We ran B3LYP-D4/C-PCM with 12 explicit outer waters on [Zn(CH3O3S)(H2O)5]⁺(aq) (octahedral, singlet, ligand bound by 1 sulfuryl O; ligand, in any protonation state: methanesulfonate) and found that its mean bond length from Zn to the ligand's sulfuryl O is 2.167 Å, its mean bond length ⟨Zn–Ow⟩ is 2.131 Å, its nHB donated to outer-shell waters is 8 and its no. of H-bonds accepted from outer H₂O is 6.
When aqueous [Zn(SO4)(OH)(H2O)4]⁻ (octahedral, singlet, ligand bound by 1 sulfuryl O; ligand, in any protonation state: sulfate) is calculated with B3LYP-D4/C-PCM with 12 explicit outer waters, the mean bond length from Zn to the ligand's sulfuryl O is 2.130 Å, the Zn–O(H) bond length (avg.) is 2.010 Å, the mean bond length ⟨Zn–Ow⟩ is 2.187 Å, the nHB donated to outer-shell waters is 5 and the no. of H-bonds accepted from outer H₂O is 9.